First-principles data

triclinic Hf2ZrGe3N8 in P1
functional: MACE-MPA-0 (machine-learned potential)
bulk modulus K: 113 GPa

Li8TiO6 in P63cm
functional: rigid-ion Morse (force field)
bulk modulus K: 103 GPa